Calculated properties

[r2SCAN meta-GGA] ZnY in Pm-3m, on the lattice of MgY: computed energy band gap = 0.00 eV; vs experiment: unstrained ZnY (Pm-3m): band gap 0 eV (a metal, no gap)